{"formula": "C10H18CaO5", "sg": "P-1, triclinic", "case": "electrons", "xc": "HSE06 + SOC", "remark": "The electrons are so heavy that they may hop rather than move in bands, which the calculation assumes", "thermopower at 600 K for a doping level of 1e+18 cm⁻³ [uV/K]": -742, "thermopower at 600 K for a doping level of 1e+19 cm⁻³ [uV/K]": -544, "thermopower at 600 K for a doping level of 1e+20 cm⁻³ [uV/K]": -346, "thermopower at 600 K for a doping level of 1e+21 cm⁻³ [uV/K]": -148}
{"formula": "chalcopyrite ZnSiAs2", "sg": "I-42d", "case": "electrons", "xc": "HSE06 + SOC", "thermopower at 600 K for a doping level of 1e+18 cm⁻³ [uV/K]": -586, "thermopower at 600 K for a doping level of 1e+19 cm⁻³ [uV/K]": -390, "thermopower at 600 K for a doping level of 1e+20 cm⁻³ [uV/K]": -207, "thermopower at 600 K for a doping level of 1e+21 cm⁻³ [uV/K]": -89}